We ran DFT (PBEsol) on Al4 Ba2 Ga3 In1 La2 [No. 107] (remark: without LO-TO splitting) and found that its highest phonon wavenumber at q = 0 (without LO–TO splitting) is 265 cm^-1.
When HfTiO6 [Pm] is calculated with rVV10 (remark: without LO-TO splitting), the highest phonon wavenumber at q = 0 (without LO–TO splitting) is 918 cm^-1.
We ran DFT (r2SCAN) on C1 Fe1 Y2 Zn1 [No. 123] (+2.4% uniaxial strain parallel to [110]) (remark: without LO-TO splitting) and found that its highest phonon wavenumber at q = 0 (without LO–TO splitting) is 720 cm^-1.
We ran N12 on Cd1 H6 Ir1 K1 [No. 216] (remark: without LO-TO splitting) and found that its highest phonon wavenumber at q = 0 (without LO–TO splitting) is 2052 cm^-1.
When Br1 Cs1 F2 [No. 166] is calculated with DFT (PBEsol) (remark: without LO-TO splitting), the highest phonon wavenumber at q = 0 (without LO–TO splitting) is 449 cm^-1.
We ran hybrid DFT (HSE06) on Cs1 Rb1 S4 Y2 [No. 187] (remark: without LO-TO splitting) and found that its highest phonon wavenumber at q = 0 (without LO–TO splitting) is 313 cm^-1.
We ran hybrid DFT (HSE06) on CsRbLi2Sn2S4 [Cm] (remark: doubtful: it relaxed to a cell whose proportions differ from the given one's by over 8%; without LO-TO splitting) and found that its highest phonon wavenumber at q = 0 (without LO–TO splitting) is 442 cm^-1.
In the lab, unstrained S3 Zr1 (P21/m) shows a highest zone-centre phonon of 527 cm⁻¹ (298 K, Ag mode, Raman). We ran HSE06+D3 on S3 Zr1 [No. 11] (-1% uniaxial strain parallel to [100]) (remark: without LO-TO splitting) and found that its highest phonon wavenumber at q = 0 (without LO–TO splitting) is 559 cm^-1.